When the Cu3Au(111)/Ti5Al2C3(0001) interface is calculated with r²SCAN+rVV10, the ideal work of separation is 4.07 J/m2, the shortest interatomic distance across the interface is 2.55 angstrom and the work function of Cu3Au minus that of Ti5Al2C3 is 0.156 eV.
We ran r²SCAN+rVV10 on the Ta2Te3(20-1)/Nb3B2(100) interface and found that its ideal work of separation is 1.50 J/m2, its shortest interatomic distance across the interface is 2.44 angstrom and its work function of Ta2Te3 minus that of Nb3B2 is 0.852 eV.
We ran r²SCAN+rVV10 on the K(100)/Ba2ZrS4(001) interface (remark: this method failed a lab check: work of separation) and found that its ideal work of separation is 0.446 J/m2.
When Fm-3m CaS(100) on R-3m Ba2NF(10-14) is calculated with r²SCAN+rVV10, the ideal work of separation is 0.922 J/m2, the shortest interatomic distance across the interface is 2.46 angstrom and the interface dipole barrier is 2.02 eV.
We ran r²SCAN+rVV10 on Pm-3n Mo3Ge(110) on Fm-3m Cu(110), fit 2 and found that its ideal work of separation is 4.23 J/m2, its shortest interatomic distance across the interface is 2.54 angstrom and its work function of Mo3Ge minus that of Cu is -0.595 eV.
We ran r²SCAN+rVV10 on the monoclinic MoO2(10-1)/AlAs(110) interface (remark: this method failed a lab check: work of separation) and found that its ideal work of separation is 1.00 J/m2.
We ran r²SCAN+rVV10 on P42/mnm TiO2(110) on C2/m AlWO4(20-1) and found that its ideal work of separation is 2.16 J/m2, its shortest interatomic distance across the interface is 1.86 angstrom and its interface dipole barrier is -0.258 eV.
When the CsH(110)/CuGaSe2(110) interface is calculated with r²SCAN+rVV10, the ideal work of separation is 1.03 J/m2, the shortest interatomic distance across the interface is 1.58 angstrom and the interface dipole barrier is -2.27 eV.
When the Au(111)/Sr3Sn2O7(001) interface, fit 2 is calculated with r²SCAN+rVV10 (remark: this method failed a lab check: work of separation), the ideal work of separation is 1.03 J/m2.
When the Y2SiO5(20-1)/Y2GeO5(20-1) interface is calculated with r²SCAN+rVV10, the ideal work of separation is 2.44 J/m2, the shortest interatomic distance across the interface is 2.19 angstrom and the interface dipole barrier is -0.247 eV.
When F-43m YPtSb(110) on I-42d CuGaS2(101) is calculated with r²SCAN+rVV10, the ideal work of separation is 1.27 J/m2, the shortest interatomic distance across the interface is 2.47 angstrom and the interface dipole barrier is -0.843 eV.
We ran r²SCAN+rVV10 on the Sr3BiN(110)/ZrS3(001) interface and found that its ideal work of separation is 1.03 J/m2, its shortest interatomic distance across the interface is 2.98 angstrom and its interface dipole barrier is -3.07 eV.
When R-3m NaInS2(10-14) on Fm-3m MgSe(100) is calculated with r²SCAN+rVV10, the ideal work of separation is 0.956 J/m2, the shortest interatomic distance across the interface is 2.58 angstrom and the interface dipole barrier is -0.494 eV.
We ran r²SCAN+rVV10 on the Sc5Si3(0001)/AuSn(0001) interface and found that its ideal work of separation is 3.25 J/m2, its shortest interatomic distance across the interface is 2.49 angstrom and its work function of Sc5Si3 minus that of AuSn is -2.21 eV.
When the WSi2(101)/CuAl(11-2) interface is calculated with r²SCAN+rVV10, the ideal work of separation is 2.76 J/m2, the shortest interatomic distance across the interface is 2.30 angstrom and the work function of WSi2 minus that of CuAl is 0.746 eV.
When the InGaAs2(100) [zincblende (110)]/ZnTe(110) interface is calculated with r²SCAN+rVV10, the ideal work of separation is 1.16 J/m2, the shortest interatomic distance across the interface is 2.42 angstrom and the interface dipole barrier is 0.0898 eV.